Computed values

| Crystal | Space group | System | Method | Remark | Result |
|---|---|---|---|---|---|
| reaction Sc(MeCp)3* → Sc(cyclo[C(CH2)CHCHCHCH])(MeCp)2* + H* on Al/Sc-terminated Al3Sc(111) precovered with 6.9 H per nm² | - | 2.03 nm² cell | rev-vdW-DF2 | the barrier may be too high, as the path starts above the reactants' lowest state; the search may have missed a lower arrangement of the layer | C-H distance in the transition state (breaking bond) 1.62 Å; magnitude of the transition state's imaginary frequency (rigid slab) 977 cm-1; net Bader charge on the adsorbate in the transition state -0.79 e; zero-point correction to the forward barrier -0.18 eV |
| (0001)-oriented α-Al$_2$O$_3$ with a hydroxylated surface (15.3 bridging OH sites/nm²) | - | band of the O-H stretch of hydrogen-bonded OH bonded to two Al (2 modes per cell) at the reacting site before the step O-H* + Ru(EtCp)2 → O-Ru(EtCp)* + EtCpH, 1.4 nm² cell | DFT (PBEsol) | not checked against measurements | infrared intensity (per cell, field normal to the surface) 0.4 km/mol |
| β-Si$_3$N$_4$(0001) surface terminated with 6.0 NH$_2$ and 6.0 NH per nm² | - | band of the N-H stretch of NH bonded to Hf and Si (one mode per cell) at the reacting site after the step N-H* + N-HfCl3* → (N)2HfCl2* + HCl (earlier: HfCl4 binds at N-H and loses Cl as HCl), 1.5 nm² cell | DFT (PBEsol) | such values missed their lab check in r2SCAN+rVV10; another conformer than in r2SCAN+rVV10; the product may have lower forms | harmonic wavenumber 3375 cm-1 |
| molybdenum monophosphide | No. 187 | Be$_{Mo}$ defect | DFT (r2SCAN) | - | Bader charge of Be 1.55 e; magnetic moment of Be 0 μB; relaxation volume 0.8 Å³; shortest Be-P distance 2.29 Å; shortest Be-Mo distance 2.53 Å |
| hexagonal wurtzite ZnO(0001) slab between the N-terminated (111) surfaces of two ZrN electrodes shorted together | - | 8 cation planes thick, rock-salt ZrN strained to fit the film, abrupt single-domain model | r2SCAN+rVV10 | not checked against measurements | lower principal strain of the electrode to fit the film (positive if tensile) -0.3 %; higher principal strain of the electrode to fit the film (positive if tensile) -0.3 % |
| vapor-phase ligand metathesis of WO(CH$_3$)$_3$F with Al(CH$_3$)$_3$ giving WO(CH$_3$)$_4$ and Al(CH$_3$)$_2$F | - | - | PW6B95-D3(BJ)//ωB97X-D3(BJ) | not checked against measurements | reaction enthalpy at 298 K 1.2 kJ/mol |
| a-In–Ga–Zn–O with cation ratio In:Ga:Zn = 2:1:3 | - | O atom (bonded to 2 In, 1 Ga and 1 Zn at 1.83 to 2.42 Å), defect-free, quenched sample 7 | DFT (r2SCAN) | such values missed their lab check; a learned potential made the glass | quadrupole coupling C_Q of ¹⁷O -2.58 MHz; field-gradient asymmetry η 0.30 |
| decomposition of adsorbed IrCl(CO)$_3$ to adsorbed IrCl(CO)$_2$ and CO over the iridium (111) surface with 5.8 preadsorbed CO per square nanometer | - | 1.03 nm² cell | harmonic transition-state theory on rev-vdW-DF2 | this method missed its lab check on clean surfaces' barriers; the layer rearranges into a higher form than its reference, and a lower one may exist; may be too fast, as any rise to the separated fragments isn't counted | log10 of the forward rate constant in s⁻¹ (200 °C) 9.6; log10 of the forward rate constant in s⁻¹ (300 °C) 10.1; log10 of the forward rate constant in s⁻¹ (400 °C) 10.5; log10 of the reaction probability per collision from the gas (300 °C, if the layer doesn't block it) 0.0 |